Br2 Cl2 K1 Y1 (space group R3m) | DFT (r2SCAN) | enthalpy of formation -2.30 eV/atom
C8H6S2 (space group P2_1/c), -1.5% uniaxial strain along [001] | SCAN | reciprocal of the direction-averaged inverse hole effective mass 5.378 mₑ
UAuCu4 (space group F-43m) | OFR2 | magnetic moment per atom 0.04 μ_B/atom
As2 Ba2 Cd1 (space group Ibam) | DFT-PBEsol | enthalpy of formation -0.90 eV/atom
In2PbMnCl6 (space group R-3) | MACE-MPA-0 (machine-learned potential) | enthalpy of formation -1.11 eV/atom
C16H28CuN2O2 (space group C2/c) | r²SCAN+D4 | magnetic moment per atom 0.02 μ_B/atom
C6H10Cl4N4Pt (space group P-1), at 2 GPa | HISS | computed bandgap energy 4.71 eV
Pb3 S1 Se3 Zn1 (space group Amm2) | DFT-PBEsol (remark: doubtful: the gap is so narrow that the bands may be inverted) | average electron effective mass 0.16 mₑ
strontium indium oxide (space group Ama2) | DFT (r2SCAN) | a-axis length 8.946 Å | b-axis length 9.385 Å | cell length c 5.874 Å | density ρ 5.135 g cm⁻³ | average nearest-neighbour interatomic distance 2.098 Å | distance from indium to the closest atom in its first coordination shell 2.029 Å
Al2 Mg1 Se2 Te2 (space group C2) | DFT-PBEsol | θ_D from the mean sound velocity 220.7 K
Ga1 Mg4 Pb1 Pt2 (space group P-6m2) | hybrid DFT (HSE06) (remark: doubtful: it includes the strain energy of another functional's geometry) | enthalpy of formation -0.60 eV/atom
Ag1 Al2 Cu2 Ir1 (space group Fmm2) | DFT-PBEsol (remark: without LO-TO splitting) | maximum zone-center phonon frequency (no LO-TO splitting) 384 cm^-1
FeMg6Ge2 (space group P-62m) | DFT (r2SCAN) (remark: doubtful: the run may have ended in a false, metastable or unconverged electronic or spin state) | average DOS within approximately ±0.2 eV of the Fermi level 0.421 states/eV per atom | spin polarisation near the Fermi level -23.94 % | maximum site-projected spin moment 2.684 μ_B
Al1 Mn2 Pd3 (space group P4mm) | mBEEF | computed bandgap energy 0.00 eV
Re1 S1 Se1 (space group Cm) | rev-vdW-DF2 | volume 19.3 A^3/atom
Mn2Fe5In (space group I4/mmm), on the lattice of Mn2Fe5Al | optB88-vdW | average DOS within approximately ±0.2 eV of the Fermi level 1.136 states/eV per atom | spin polarisation near the Fermi level 50.96 % | maximum site-projected spin moment 2.409 μ_B